Ta(CH3O)4(NH3)_ad on N-term. ε-TaN(10-11) | rev-vdW-DF2 | shortest adsorbate-to-substrate Ta–N bond distance: 2.20 Å | shortest adsorbate-surface Ta-Ta bond length: 2.92 Å | shortest adsorbate-to-substrate O–Ta bond distance: 2.07 Å | r_max(Ta–O), adsorbate-internal bonds: 2.20 Å | r_max(C–O), adsorbate-internal bonds: 1.44 Å | Ta–N bond length in the adsorbate: 2.27 Å